First-principles data

We ran ωB97M-V/SMD//B3LYP-D4 with no outer waters on [Pt(OH)3(H2O)]⁻(aq) (singlet square-planar complex) and found that its lowest Wiberg index between platinum and a hydroxo ligand is 0.43, its max. WBI(Pt–OH) is 0.53 and its Pt–OH2 Wiberg bond index is 0.26.